Calculated properties

| formula | space group | system | theory | remark | result |
|---|---|---|---|---|---|
| Y3NbO7 | Pnma | - | HSE12 | - | calculated band gap 5.01 eV |
| Ca$_{6}$Cd$_{2}$N | Fm$\bar{3}$m, no. 225 | +0.5% equibiaxial strain in (111) | r²SCAN+SOC | - | DOS within ~0.2 eV of E$_{F}$ 0.714 states/eV per atom |
| Ti4CrS4 | I4/m | - | PBEsol+DMFT | - | largest local d moment surviving at long times in the paramagnet 0.167 Bohr magnetons; largest instantaneous d-electron local moment 1.713 Bohr magnetons; mass enhancement m*/m 1.213 |
| F$_{6}$HfZn | P$\bar{3}$1c, no. 163 | - | DD-RSH-CAM | - | calculated band gap 12.95 eV |
| Al$_{2}$NiPt$_{2}$Ru$_{3}$ | P4/mmm, no. 123 | - | LAK | - | calculated band gap 0.00 eV |
| Mg$_{5}$Zn | Amm2, no. 38 | +2% equibiaxial strain in (100) | HISS | - | calculated band gap 0.00 eV |
| As$_{2}$Ir$_{2}$O$_{7}$ | Fd$\bar{3}$m, no. 227 | - | MS1 | - | V/N 11.1 Å³/atom |
| CrFe$_{3}$ | Pm$\bar{3}$n, no. 223 | - | WC | doubtful | DOS within ~0.2 eV of E$_{F}$ 0.795 states/eV per atom; spin polarization around the Fermi energy -41.69 %; largest on-site spin moment 2.299 Bohr magnetons |